Computed values

Crystal; Case; Method; ⁷³Ge NQCC (eQV_zz/h) [MHz]; net unpaired spin inside the atomic Voronoi polyhedron [electrons]
hexagonal germanium dioxide; Al–N complex (Al_Ge–N_O), charge +1, spin 1/2, about C1 symmetry, nucleus: Ge with 3 O at 1.72 to 1.77 Å and 1 N at 1.92 Å, 1.92 Å from the atom with the most spin; DD-PBE0 on HSE06 geometries; 30.2; 0.004